Simulation summary

Ba3IrO6 [C2/m]
functional: r2SCAN
remark: not the ground state
unit-cell parameter a: 10.49 Å
b-axis lattice constant: 6.073 Å
lattice parameter c: 6.325 Å
density: 6.914 g cm⁻³
average nearest-neighbor distance: 2.150 Å
conventional unit-cell parameter β: 123.4 °

Pb5S2Te3 [C2/m]
functional: r2SCAN
unit-cell parameter a: 7.722 Å
b-axis lattice constant: 4.463 Å
lattice parameter c: 18.38 Å